crystal; system; theory; remark; shortest distance from the molecule's Cl to an inhibitor's H [Å]; vertical distance of the precursor's Mo above the undisturbed layer's highest heavy atom [Å]; net QTAIM (Bader) charge of the adsorbed species [e]
bare W(110) surface; "MoCl5 adsorbed on a full inhibitor layer of acetic acid (bound by AcOH → C2H3O2* + ½ H2; 7.4 per nm²), less one molecule per cell,, 1.48 nm² cell"; r2SCAN+rVV10; the adsorbed precursor is ionized, so this holds only at about one per cell; 2.65; 3.5; -0.84